First-principles data

compound, symmetry, system, functional, remark, result
InGaZnO₄, P2/m, "oxygen–zinc divacancy, ordered cation arrangement, at the O site with 2 Ga and 2 Zn nearest neighbours, mean distance 1.99 Å, net magnetization 0 μB in charge state +2 and 1 μB in charge state +1, metastable structure in charge state +2", DD-r²SCAN, "may be a broken-symmetry spin state; one charge is never the lowest (negative U); such barriers missed their lab check, and real ones can be far lower", "Eb (Marcus), electron capture, q = +2 0.70 eV; Marcus-theory energy barrier to hole capture, initial charge +1 0.01 eV"
K + V system (two neutral atoms in free space), -, "lowest-energy electronic solution found, vs. two non-interacting atoms", scalar-relativistic ωB97M-V, not checked against measurements, interaction energy at a separation of 0.2 Å 8405.5 eV; interaction energy at a separation of 0.25 Å 5326.5 eV; interaction energy at a separation of 0.3 Å 3497.3 eV; interaction energy at a separation of 0.35 Å 2386.3 eV; interaction energy at a separation of 0.4 Å 1671.5 eV; interaction energy at a separation of 0.45 Å 1204.7 eV